## Sr2Pd4ZnSn3 [P-4m2]
r2SCAN meta-GGA results
states at the Fermi level per eV per atom of its element (Sr 4d): 0.48
states at the Fermi level per eV per atom of its element (Pd 4d): 0.25
states at the Fermi level per eV per atom of its element (Zn 3d): 0.007
states at the Fermi level per eV per atom of its element (Sn 5s): 0.048
states at the Fermi level per eV per atom of its element (Sn 5p): 0.69

## InGa2Bi2 [P4/mbm, no. 127]
r2SCAN+rVV10 results
absorption of a small sphere in water (400 to 700 nm): 4.9 μm²/μm³
absorption of a small sphere in water (700 to 1350 nm): 1.6 μm²/μm³

## RbBrCl6 [C2/m]
r2SCAN+rVV10 results
energy above hull: 40 meV/atom
cohesive energy: 1.97 eV/atom
density: 2.55 g/cm³

## Tl2Pb2TeO6 [C2/m]
r2SCAN meta-GGA results
nearest neighbours (Te–O): 1.95 Å
nearest neighbours (Pb–O): 2.37 Å
nearest neighbours (Tl–O): 2.55 Å

## TaAu5 [P4/mmm, no. 123]
r2SCAN meta-GGA results
states at the Fermi level per eV per atom of its element (Ta 5d): 1.09
states at the Fermi level per eV per atom of its element (Au 5d): 0.12

## Hf6Ni16Si7 [Fm-3m]
r2SCAN meta-GGA results
colour CIELAB (L*): 79
colour CIELAB (a*): -2
colour CIELAB (b*): 4
colour CIELAB (C*): 5

## CH5BN2S [Pnma]
r2SCAN+rVV10 results
energy above hull: 264 meV/atom
cohesive energy: 4.10 eV/atom
density: 1.40 g/cm³

## Zn3AsICl2 [Pm, no. 6]
r2SCAN+rVV10 results
formation energy: -0.8 eV/atom

## TlCuOsCl6 [C2]
r2SCAN+rVV10 results
electron mass (at 19° from the normal to the ab plane): 4.8 m_e
electron mass (at 19° from a): 7.3 m_e
electron mass (along b): 9.0 m_e

## RbPa(PO4)2 [P-3]
HSE06 hybrid DFT results
calculated least direct gap: 4.50 eV
calculated band gap with spin-orbit coupling: 4.33 eV
calculated least direct gap with spin-orbit coupling: 4.33 eV

## Ba2AuO2Br [R-3m, no. 166]
r2SCAN+rVV10 results
calculated band gap: 2.5 eV

## IrSe2 [P-1]
r2SCAN+rVV10 results
mean electron effective mass: 1.40 m_e

## Ca2Rh2InSn3 [Cm, no. 8], 119Sn Mössbauer parameters
r2SCAN meta-GGA results
mean isomer shift against CaSnO3 or SnO2: 1.81 mm/s

## PrFe4B4 [P42/n]
r2SCAN meta-GGA results
bulk modulus: 156 GPa

## cubic EuF2
r2SCAN meta-GGA results
other spins edge below the valence band top: 7.17 eV
other spins edge above the conduction band bottom: 0.52 eV

## Sc8SiTe4Se3 [R-3m, no. 166]
r2SCAN meta-GGA results
mean Bader basin volume (Sc): 12.0 Å³
mean Bader basin volume (Si): 31.2 Å³
mean Bader basin volume (Te): 37.1 Å³
mean Bader basin volume (Se): 30.1 Å³

## TaWSe4 [P-6m2, no. 187]
r2SCAN+rVV10 results
absorption of a small sphere in water (400 to 700 nm): 4.9 μm²/μm³
absorption of a small sphere in water (700 to 1350 nm): 2.2 μm²/μm³

## YSc3Hf [Pmma, no. 51]
r2SCAN meta-GGA results
plasma frequency: 2.57 eV
rms Fermi velocity: 2.26 ×10⁵ m/s
resistivity times mean free path: 17.8 ×10⁻¹⁶ Ω m²
lowest plasma frequency: 1.07 eV
highest plasma frequency: 3.55 eV
resistivity times mean free path along best axis: 9.78 ×10⁻¹⁶ Ω m²

## MgTiCo2 [Fm-3m, no. 225]
r2SCAN meta-GGA results
electrons per atom (filled shells, Ti 3d): 3.1
band centre from the Fermi level (filled shells, Ti 3d): -1.77 eV
electrons per atom (filled shells, Co 3d): 8.0
band centre from the Fermi level (filled shells, Co 3d): -1.72 eV

## Ca4Ga3Ge [Pmm2]
r2SCAN meta-GGA results
mean Bader charge (Ca): 1.35 e
mean Bader charge (Ga): -1.27 e
mean Bader charge (Ge): -1.61 e

## CsGeB3O7 [Pna2_1, no. 33]
r2SCAN meta-GGA results
formation energy: -2.4 eV/atom

## La3Pd5Si [Imma, no. 74]
r2SCAN meta-GGA results
unscreened plasma energy of free electrons: 2.29 eV
least unscreened plasma energy over polarisations: 2.05 eV
lowest plasmon: 10.78 eV
sunlight absorbed by an opaque piece: 46 %
daylight through a 10 nm film: 27 %
width of hyperbolic range: 0.00 eV

## Tl4NpSe4 [C2/m, no. 12]
r2SCAN+rVV10 results
hole mass (at 12° from a): 0.46 m_e
hole mass (along b): 0.58 m_e
hole mass (at 12° from the normal to the ab plane): 2.1 m_e

## BaTa2O6 [P4/mmm]
r2SCAN meta-GGA results
mean electron effective mass: 0.45 m_e

## Sr3AsI3 [P21/m]
r2SCAN+rVV10 results
field gradient Vzz (As): 1.72 ×10²¹ V/m²
field gradient's asymmetry (As): 0.12
quadrupole coupling size (As): 12.9 MHz
highest NQR line (As): 6.48 MHz

## Tm3Cu4Sn4 [C2/m, no. 12]
r2SCAN meta-GGA results
plasma frequency: 3.18 eV
rms Fermi velocity: 6.05 ×10⁵ m/s
resistivity times mean free path: 31.9 ×10⁻¹⁶ Ω m²
lowest plasma frequency: 2.48 eV
highest plasma frequency: 3.89 eV
resistivity times mean free path along best axis: 23.0 ×10⁻¹⁶ Ω m²

## Ba2CaCuCr2F14 [C2/c, no. 15]
HSE06 hybrid DFT results
calculated band gap: 4.5 eV

## Y4CuAg3 [P4/mmm]
r2SCAN meta-GGA results
mean Bader basin volume (Y): 17.1 Å³
mean Bader basin volume (Cu): 26.2 Å³
mean Bader basin volume (Ag): 30.0 Å³

## C10H18P2Pb [C2/c, no. 15]
r2SCAN+rVV10 results
mean electron effective mass: 0.66 m_e

## LaPdAlN [P4/nmm, no. 129]
r2SCAN meta-GGA results
mean Bader charge (La): 1.74 e
mean Bader charge (Pd): -1.63 e
mean Bader charge (Al): 1.94 e
mean Bader charge (N): -2.05 e

## CsPtOsO6 [Imma, no. 74]
r2SCAN meta-GGA results
formation energy: -1.1 eV/atom

## NbV2Au2 [I4/mmm]
r2SCAN meta-GGA results
states at the Fermi level: 0.58 per eV per atom